When one Mo atom on free-standing monolayer 1H-MoSe2 with a vacancy of one Mo and three of its Se neighbours (cut from the upper face) is calculated with RPBE on r²SCAN+rVV10 geometries (remark: not checked against measurements; a lower path may be missing; leaving the opening costs more), the E$_{a}$ for penetration of the sheet from above, from the landing site is 0.99 eV and the E$_{b}$(bottom→top) through the sheet, referenced to the landing site is 1.16 eV.
When one Zr atom on free-standing monolayer 1H-MoS2 with one S vacancy in the upper face is calculated with r²SCAN+rVV10 (remark: not checked against measurements), the E$_{a}$ for penetration of the sheet from above, from the landing site is 5.41 eV and the E$_{b}$(bottom→top) through the sheet, referenced to the landing site is 2.34 eV.